{"compound": "freestanding (110)-oriented Hf0.5Zr0.5O2 thin film 8 cation layers thick, cut from the ferroelectric orthorhombic Pca2_1 phase", "system": "c-axis polarization, plane-by-plane Hf/Zr alternation, top and bottom each with 1 × (2 Cl in place of one O) per 37 Å² cell", "method": "LDA on r2SCAN+rVV10 geometries", "remark": "not checked against measurements", "surface energy (mean of both faces, relative to the crystal and free HCl and H2O at 0 K) [J m⁻²]": 0.6, "E_form referenced to monoclinic P21/c bulk and free molecular HCl and H2O at 0 K [meV per cation]": 228.7, "ΔE_bulk of the parent phase relative to the m-phase (P21/c) [meV per cation]": 43.9, "reaction energy relative to the bare film per O replaced by 2 Cl, consuming HCl and releasing H2O (negative if favorable) [eV]": -2.620, "absolute electrostatic potential energy difference between the vacuum regions on either side of the slab [eV]": 0.00}
{"compound": "free-standing (010) slab of antipolar orthorhombic (Pbca) ZrO2 with 6 cation layers", "system": "hkl for a 10.1 × 5.3 × 5.1 Å cell, ε_biax = +3%, bare", "method": "PBEsol on r2SCAN+rVV10 geometries", "remark": "not checked against measurements; it may have no barrier to the lower form; only metastable", "surface energy (mean of both faces, relative to the equally strained crystal) [J m⁻²]": 1.3, "energy with respect to strain-free monoclinic bulk (P21/c) [meV per cation]": 479.7, "absolute electrostatic potential energy difference between the vacuum regions on either side of the slab [eV]": 0.00}